Calculated properties

Q: What does r2SCAN+rVV10 give for a Nb_Ta center in a sheet of Hf1 S3 Se1 Ta1 (1 of 6 replaced) (remark: doubtful: it includes the strain energy of another functional's geometry)?
A: The substitution energy is -0.18 eV.

Q: What does MS-PBEl give for a Fe_Ni center in Mg1 Ni2 P2 in I4/mmm (1 of 10 replaced) (remark: doubtful: it includes the strain energy of another functional's geometry)?
A: The substitution energy is 0.22 eV.

Q: What does BEEF-vdW give for a Sn_In center (site 1 of 4) in ordered InSe0.5S0.5 in P63mc (1 of 24 replaced) (remark: doubtful: it includes the strain energy of another functional's geometry)?
A: The substitution energy is 1.04 eV.

Q: What does DFT (PBEsol) give for Se substituting for C in Nb3Al2C in P4132 (1 in 4)?
A: The substitution energy is 1.38 eV.

Task: estimate the MACE-MPA-0 (machine-learned potential) result for a Ti_Hf center in Hf1 Mo1 N4 Zr2 in P3m1 (1 of 4 replaced).
Answer: substitution energy 0.14 eV

Q: What does r2SCAN+rVV10 give for a N_S center (4-fold site) in Ag1 Fe2 S3 in Cmce (1 of 12 replaced) (remark: doubtful: it includes the strain energy of another functional's geometry)?
A: The substitution energy is 1.19 eV.

Q: What does DFT (PBEsol) give for a C_As center (next to 3 As and 1 Fe) in As4 Fe1 in C2/m (1 of 24 replaced)?
A: The substitution energy is 3.04 eV.

Q: What does DFT (PBEsol) give for Sb substituting for Ta in Ba3LaTa2O9 in P-3m1 (1 in 6)?
A: The substitution energy is 3.01 eV.

Task: estimate the HSE06 hybrid DFT result for Al substituting for Hg in HgPo in P3121 (1 in 12) (remark: doubtful).
Answer: substitution energy 0.26 eV

Task: estimate the r2SCAN+SOC result for Sb substituting for Ta (next to 13 Ta and 1 Te) in a sheet of Ta5Te2 (1 in 20) (remark: doubtful: it includes the strain energy of another functional's geometry).
Answer: substitution energy 0.69 eV

Q: What does r2SCAN meta-GGA give for a Sc_Sn center in O4 Sn2 Ti1 in P42/mbc (1 of 8 replaced) (remark: doubtful: it includes the strain energy of another functional's geometry)?
A: The substitution energy is -3.31 eV.

Task: estimate the r2SCAN+rVV10 result for a Be_Co center in inverse Heusler Fe2CoGe (1 of 8 replaced).
Answer: substitution energy 0.66 eV